DFT results

Within DFT-r2SCAN, a Ga atom (bonded to 4 O; to 5 O without the defect; 2.14 Å from the defect) at an O vacancy (charge +2; the missing O was bonded to 2 In, 1 Ga and 1 Zn; nearest metals In at 2.0 Å, Ga at 2.1 Å, In at 2.6 Å, Zn at 2.8 Å and Zn at 3.2 Å) in amorphous multicomponent oxide with In, Ga and Zn cations in a mole ratio of 3:1:2 (remark: not checked against measurements; a learned potential made the glass; includes a lasting rearrangement of the glass; without the cell's charged background, about 0.2 eV higher per unit of positive charge; with the core hole its sign may differ) is found to have an initial-state Ga 1s binding-energy shift (relative to its element's mean in the defect-free film) of 0.14 eV and an initial-state Ga 1s binding-energy shift (relative to the same atom without the defect) of 0.43 eV.